Computed values

rubidium lithium zinc fluoride RbLiZnF6 (P312), lattice parameters set to RbLiHgF6 values | GGA-PBEsol (remark: without LO-TO splitting) | top zone-centre optical mode 444 cm⁻¹